optB88-vdW//rev-vdW-DF2 predicts that the reaction Ru(CH2CHCH2)2(cod)* + O* → Ru(CH2CHCH2)2* + cyclo[CH(O)CH2CH2CHCHCH2CH2CH]* on Ru(0001) (cod: 1,5-cyclooctadiene) (remark: the same calculation in rev-vdW-DF2 missed its lab check; only an estimate, as no saddle converged) has an activation energy relative to the separately adsorbed reactants of 1.89 eV.
RPBE//rev-vdW-DF2 gives the reaction Mo(acac)* + H* → Mo* + Hacac* on Mo(321) (Hacac: acetylacetone (enol), acac: acetylacetonate) (remark: a much lower path may exist; only an estimate, as no saddle converged) an activation energy relative to the separately adsorbed reactants of 1.82 eV.